Simulation summary

Formula & Theory & Segregation energy per defect [eV] & Boundary energy [J/m²] & Excess volume [Å] & Specific resistance [fΩ m²] \\
\hline
Σ3(111) GB in Cu with a vacancy at the large-volume site and S substituting for Cu at the small-volume site, in a 3× supercell & r2SCAN & -0.229 & 0.722 & 1.43 & 1.138 \\